Calculated properties

| formula | case | theory | remark | local density of states at the Fermi energy in cation plane 7 [per eV per cation] | local density of states at the Fermi energy in cation plane 8 [per eV per cation] |
|---|---|---|---|---|---|
| wurtzite-phase Al0.67Sc0.33N(0001) layer between two platinum (111) contacts held at the same potential | 8 cation planes thick, ordered alloy with zigzag chains of the rarer cation, fcc Pt strained to fit the film, abrupt single-domain model, polarized from bottom to top, with one added H atom in the layer of cation plane 7 from the bottom, one per 55 Å², neutral cell, planes counted from the interface that the polarization points away from | r2SCAN+rVV10 | not checked against measurements | 0.0061 | 0.018 |